DFT results

Ru₅Ta (Amm2) by DFT (PBEsol) => V/N 14.0 A^3/atom